DFT results

* TaWN [P31m]: PBEsol (remark: without LO-TO splitting) highest zone-center phonon 670 cm⁻¹
* tetragonal platinous sulfide, -1.5% uniaxial strain along [100], other dimensions held: WC energy relative to the unstrained cell 3.017 meV/atom, uniaxial stress, positive in tension -3.214 GPa
* Ta2CrMn2Fe [C2/m]: r²SCAN (remark: doubtful) formation energy -0.1 eV per atom
* tin cadmium zinc selenide (SnCdZn6Se8) [P-42m, #111]: r²SCAN formation energy -0.7 eV per atom
* BaZnCd3 [I4mm]: PBEsol lowest optical phonon at the zone centre (negative if imaginary) 56.34 cm⁻¹
* SrCoO2 [P3121]: r2SCAN+rVV10 magnetic moment 0.8 μB per atom
* Y3RuZn2 intermetallic [P4/mmm, #123]: PET-OMat-S (machine-learned potential) formation energy -0.4 eV per atom
* potassium carbide (KC) [P-62m, #189]: r²SCAN density 1.786 g/cm³, mean distance to the nearest neighbour 2.153 Å, lattice constant a 7.701 Å, lattice constant c 5.550 Å, mean distance from the K site to its 6 nearest neighbours 3.062 Å; vs measured: KC (I41/acd): density = 1.62 g/cm³ (X-ray)
* B3 Ca5 F1 O9 [Cm, #8], at 4 GPa: r²SCAN longest distance from F to its first shell of neighbours 2.401 Å, change in volume -3.759 %
* Ba2Bi3 [Immm], -1% biaxial strain in the (001) plane: r²SCAN (remark: without LO-TO splitting) highest zone-center phonon 108 cm⁻¹
* C1 N1 Na1 O1 [R3m, #160], at 5 GPa: r²SCAN lattice constant a 3.344 Å, lattice constant c 15.02 Å, density 2.227 g/cm³, mean distance to the nearest neighbour 1.477 Å, shortest distance from O to its first shell of neighbours 1.222 Å, longest distance from O to its first shell of neighbours 1.222 Å; vs measured: C1 N1 Na1 O1 (F5_1 type, R3m) at ambient pressure: density = 1.937 g/cm³; C1 N1 Na1 O1 (R3m) at ambient pressure: a = 3.576, c = 15.1 Å
* rubidium barium thorium selenide (Rb2BaThSe4) [P2/m, #10]: DD-PBE0 calculated band gap 3.3 eV